According to GGA-PBE, the (100) FeB-type titanium monosilicide surface (16.3 Å thick) has a mean distance to the closest neighbouring atom of 2.473 Å, a distance between the top and bottom atomic planes of the slab of 14.68 Å and a smallest interatomic separation of 2.382 Å.